DFT results

Calculations on glassy SiLaON (28.1 at.% Si, 9.4 at.% La, 46.9 at.% O and 15.6 at.% N) with r2SCAN with HSE06's shift (remark: a learned potential made the glass) yield a refractive index at a wavelength of 633 nm of 1.805.